{"compound": "orthorhombic WMoS₂Se₂", "space_group": "Pmn2₁, No. 31", "system": "Ga-for-W substitution (Ga_W), 1 out of 4", "method": "r2SCAN+rVV10", "energy of substitution [eV]": 4.17}
{"compound": "monoclinic AlCu", "space_group": "P2₁/m, No. 11", "system": "(010) surface plane, 10.0 Å thick film", "method": "DFT (PBEsol)", "work function φ [eV]": 4.72}
{"compound": "orthorhombic LaPSe", "space_group": "Pnma, No. 62", "method": "hybrid DFT (HSE06)", "formation enthalpy [eV per atom]": -1.75}
{"compound": "monoclinic Ba₂ZnSi₂O₇", "space_group": "C2/c, No. 15", "system": "Rb-for-Ba substitution (Rb_Ba), 12.5% Rb doping", "method": "DFT (r2SCAN)", "calculated largest energy gap near the Fermi level [eV]": 4.697, "calculated occupied-unoccupied gap [eV]": 0.000}
{"compound": "Pb5Sn2Se2Te5", "space_group": "Cm", "system": "Sb substituting for Pb (site 5 of 5), 1 in 15", "method": "hybrid DFT (HSE06)", "calculated largest energy gap near the Fermi level [eV]": 0.647, "calculated occupied-unoccupied gap [eV]": 0.000}
{"compound": "tetragonal BaTa₂O₆", "space_group": "P4/mmm, No. 123", "system": "neutral O monovacancy (V_O) (6-fold site), 36 atoms per supercell, pure elements as reference", "method": "MACE-MPA-0 (machine-learned potential)", "E_f [eV]": 5.02}
{"compound": "monoclinic TaNb₃P₄", "space_group": "Cm, No. 8", "method": "DFT (PBEsol)", "incompressibility [GPa]": 207}
{"compound": "tetragonal MnFeNi₆", "space_group": "P4/mmm, No. 123", "method": "DFT (r2SCAN)", "formation enthalpy [eV per atom]": -0.18}
{"compound": "rhombohedral Nb₂Zn₃Ga", "space_group": "R-3m, No. 166", "system": "Hf-for-Nb substitution (Hf_Nb), 1 out of 8", "method": "HSEsol", "density of states N(E) averaged over approximately EF ± 0.4 eV [states/eV per atom]": 0.345}
{"compound": "LaFe5Al7", "space_group": "C2", "system": "Au substituting for Fe (next to 7 Al and 3 Fe), 1 in 10", "method": "TM", "density of states N(E) averaged over approximately EF ± 0.4 eV [states/eV per atom]": 0.591, "spin polarization ratio near the Fermi energy [%]": -21.72, "total spin magnetic moment of the cell [μB]": 16.48, "largest on-site spin moment [μB]": 2.309}
{"compound": "Fe₅Ni", "system": "(010) thin film, ~15 Å slab cut parallel to the {110} planes of the cubic parent structure", "method": "DFT (PBEsol)", "remark": "not the ground state; doubtful", "lattice parameter a [Å]": 4.180, "length of lattice vector b [Å]": 4.189, "mean distance to the closest neighbouring atom [Å]": 2.405, "thickness between the outermost atoms [Å]": 13.43}
{"compound": "Mg2BiPO6", "space_group": "Cmcm", "method": "hybrid DFT (HSE06)", "lattice parameter a [Å]": 7.802, "length of lattice vector b [Å]": 11.98, "length of lattice vector c [Å]": 5.274, "density [g/cm3]": 5.182, "mean distance to the closest neighbouring atom [Å]": 1.784, "average distance d_avg from Bi to the 4 nearest atoms [Å]": 2.198}
{"compound": "orthorhombic Cd₆S₅Se", "space_group": "Pmmm, No. 47", "system": "I-for-S substitution (I_S) (site 3 of 3), 1 out of 20", "method": "DFT (PBEsol)", "energy of substitution [eV]": 0.14}
{"compound": "orthorhombic TaVO₅", "space_group": "Pnma, No. 62", "system": "Re-for-Ta substitution (Re_Ta), 1 out of 4", "method": "B3LYP", "remark": "doubtful: the moment doesn't fit the electron count, so bands are partly filled on this k-mesh", "calculated largest energy gap near the Fermi level [eV]": 1.768, "calculated occupied-unoccupied gap [eV]": 0.000, "total spin magnetic moment of the cell [μB]": 1.5, "largest on-site spin moment [μB]": 0.649}
{"compound": "cubic TiV₂Mo", "space_group": "Fm-3m, No. 225", "system": "(110) surface plane, 8.6 Å thick film", "method": "r2SCAN+SOC", "remark": "doubtful: it includes the strain energy of another functional's geometry", "surface energy γ [J/m²]": 2.41}
{"compound": "rhombohedral CaHgI₂", "space_group": "R-3m, No. 166", "system": "(11-20) surface plane, 19.7 Å thick film", "method": "HSEsol", "VBM depth below vacuum [eV]": 6.08}